Calculated properties

r2SCAN meta-GGA gives Ca3Pt2Si4 [C2/m, No. 12] a colour CIELAB (L*) of 72, a colour CIELAB (a*) of 5, a colour CIELAB (b*) of 2 and a colour CIELAB (C*) of 6.
r2SCAN meta-GGA gives L12 Cu3Al a colour CIELAB (L*) of 75, a colour CIELAB (a*) of 31, a colour CIELAB (b*) of -2 and a colour CIELAB (C*) of 31.
r2SCAN meta-GGA gives WPt12Cu3 [P4/mmm, No. 123] a colour CIELAB (L*) of 85, a colour CIELAB (a*) of 1, a colour CIELAB (b*) of 3 and a colour CIELAB (C*) of 3.
r2SCAN meta-GGA gives CoSnGe [F-43m, No. 216] a colour CIELAB (L*) of 80, a colour CIELAB (a*) of -10, a colour CIELAB (b*) of 14 and a colour CIELAB (C*) of 17.
r2SCAN meta-GGA predicts that Ba2MgAg3As4 [P-4m2, No. 115] has a colour CIELAB (L*) of 66, a colour CIELAB (a*) of -3, a colour CIELAB (b*) of -3 and a colour CIELAB (C*) of 4.
r2SCAN meta-GGA gives Ba2InGa7 [P-4m2, No. 115] a colour CIELAB (L*) of 81, a colour CIELAB (a*) of 1, a colour CIELAB (b*) of -4 and a colour CIELAB (C*) of 5.
r2SCAN meta-GGA predicts that HfNb2Pd [P4mm, No. 99] has a colour CIELAB (L*) of 83, a colour CIELAB (a*) of 0.00, a colour CIELAB (b*) of 6 and a colour CIELAB (C*) of 6.
r2SCAN meta-GGA predicts that Ca3Zn9Si2 [Immm, No. 71] has a colour CIELAB (L*) of 83, a colour CIELAB (a*) of 0.00, a colour CIELAB (b*) of 2 and a colour CIELAB (C*) of 2.
r2SCAN meta-GGA predicts that AgSn4 [P4/nbm, No. 125] has a colour CIELAB (L*) of 90, a colour CIELAB (a*) of 1, a colour CIELAB (b*) of 2 and a colour CIELAB (C*) of 3.
r2SCAN+rVV10 gives Sr2CaRh [Cmcm] a colour CIELAB (L*) of 77, a colour CIELAB (a*) of 1, a colour CIELAB (b*) of 2 and a colour CIELAB (C*) of 3.
r2SCAN meta-GGA predicts that SrCaAuSn [F-43m, No. 216] has a colour CIELAB (L*) of 76, a colour CIELAB (a*) of 1, a colour CIELAB (b*) of -3 and a colour CIELAB (C*) of 3.
r2SCAN meta-GGA gives Y2RuIr [Fm-3m, No. 225] a colour CIELAB (L*) of 71, a colour CIELAB (a*) of 8, a colour CIELAB (b*) of 10 and a colour CIELAB (C*) of 13.
r2SCAN meta-GGA gives Sc3Pt4Zn [P4/mmm, No. 123] a colour CIELAB (L*) of 72, a colour CIELAB (a*) of 6, a colour CIELAB (b*) of 1 and a colour CIELAB (C*) of 6.
r2SCAN meta-GGA gives Y2RhIrB2N2 [P-4m2, No. 115] a colour CIELAB (L*) of 69, a colour CIELAB (a*) of -1, a colour CIELAB (b*) of 8 and a colour CIELAB (C*) of 8.
r2SCAN meta-GGA predicts that Y2PtAl6Ge4 [R-3m, No. 166] has a colour CIELAB (L*) of 77, a colour CIELAB (a*) of 0.00, a colour CIELAB (b*) of 8 and a colour CIELAB (C*) of 8.
r2SCAN+U predicts that YMn7O12 [Im-3, No. 204] has a colour CIELAB (L*) of 37, a colour CIELAB (a*) of -8, a colour CIELAB (b*) of -9 and a colour CIELAB (C*) of 12.
r2SCAN meta-GGA predicts that AuGe [P63/mmc] has a colour CIELAB (L*) of 91, a colour CIELAB (a*) of -2, a colour CIELAB (b*) of 5 and a colour CIELAB (C*) of 6.
r2SCAN meta-GGA gives Ca2MgAu3Al4 [P-4m2, No. 115] a colour CIELAB (L*) of 81, a colour CIELAB (a*) of 3, a colour CIELAB (b*) of 13 and a colour CIELAB (C*) of 14.
r2SCAN meta-GGA predicts that Sr2AgSn2 [C2/m] has a colour CIELAB (L*) of 74, a colour CIELAB (a*) of 0.00, a colour CIELAB (b*) of -3 and a colour CIELAB (C*) of 3.
r2SCAN meta-GGA predicts that LaCoRu [Imma] has a colour CIELAB (L*) of 80, a colour CIELAB (a*) of 2, a colour CIELAB (b*) of 1 and a colour CIELAB (C*) of 3.
r2SCAN meta-GGA gives Ir2In2Ga [Ibam] a colour CIELAB (L*) of 72, a colour CIELAB (a*) of 1, a colour CIELAB (b*) of 5 and a colour CIELAB (C*) of 5.
r2SCAN meta-GGA predicts that La2Mg4RhIr [Amm2, No. 38] has a colour CIELAB (L*) of 78, a colour CIELAB (a*) of -1, a colour CIELAB (b*) of 1 and a colour CIELAB (C*) of 1.
r2SCAN meta-GGA predicts that ScTiP [P4/nmm, No. 129] has a colour CIELAB (L*) of 72, a colour CIELAB (a*) of -1, a colour CIELAB (b*) of 4 and a colour CIELAB (C*) of 4.
r2SCAN meta-GGA predicts that MgPtZn2 [Pnma, No. 62] has a colour CIELAB (L*) of 83, a colour CIELAB (a*) of 1, a colour CIELAB (b*) of 4 and a colour CIELAB (C*) of 4.